Al2As3In [Cc] | HLE16 | absorption edge at α = 10 μm⁻¹ 2.564 eV | reflectance at 589 nm 29.48 % | index of refraction n for 589 nm light 3.358 | optical extinction coefficient at a wavelength of 589 nm 0.239 | index of refraction n for 193 nm light 1.402 | optical extinction coefficient at a wavelength of 193 nm 2.554
NaTaS3 [Pnma], at 3 GPa | DFT-HSE06 | calculated electronic band gap 0.30 eV